Calculated properties

| crystal | space group | case | functional | remark | defect formation energy [eV] |
|---|---|---|---|---|---|
| LaRu2Si2 | I4/mmm | neutral Si vacancy, 25-atom cell, from the pure elements | rev-vdW-DF2 | doubtful: it includes the strain energy of another functional's geometry | 4.34 |